First-principles data

* Sr2Pb2S2TeSe (Pm): RPA@r2SCAN enthalpy of mixing ΔH_mix from the R3m end members SrPbSSe and SrPbSTe 17.76 meV per atom
* Pb₄S₄SeSr₄Te₃ (R3m, rhombohedral): PBEsol enthalpy of mixing ΔH_mix from the R3m end members SrPbSSe and SrPbSTe 8.753 meV per atom, hole effective mass (harmonic mean over directions) 0.405 m_0
* Pb₄S₄Se₃Sr₄Te (R3m, rhombohedral): HSE06 enthalpy of mixing ΔH_mix from the R3m end members SrPbSSe and SrPbSTe 9.406 meV per atom